crystal & symmetry & system & method & remark & result \\
\hline
ordered Ta₀.₅Nb₀.₅W₃ & P4/mmm & +2% biaxial strain in the (001) plane & DFT (r2SCAN) & - & lattice strain perpendicular to the (001) planes -1.376 % \\
Mn₄Pt₂CuAg & C222 & +3% biaxial strain in the (001) plane & hybrid DFT (HSE06) & - & density of states within about 0.2 eV of the Fermi energy 0.292 states/eV per atom; DOS spin polarization near EF -1.90 %; highest spin moment of any atom 4.340 μB \\
Ba₂MnB₂O₆ & C2/m & spins alternating (110) planes & vdW-DF-cx & - & net magnetic moment μ 0.00 μ_B/atom \\
HfWS₂Se₂ & Cm & - & r2SCAN+rVV10 & - & lowest optical phonon frequency at Γ (imaginary shown as negative) 68.81 cm⁻¹ \\
Pt₂Ni₃Pb₄ & P3m1 & - & DFT-LDA & - & density of states within about 0.2 eV of the Fermi energy 0.505 states/eV per atom \\
Sr₂NiTaO₆ & Fm-3m & spins alternating (001) planes & hybrid DFT (HSE06) & - & highest spin moment of any atom 1.229 μB \\
AuHg₄ & I4/m & - & hybrid DFT (HSE06) & without LO-TO splitting & highest-frequency Γ mode without LO–TO splitting 102 cm⁻¹ \\
Mn₂FePd₉ & P-3m1 & - & DFT (PBEsol) & - & average volume per atom 14.2 Å^3/atom \\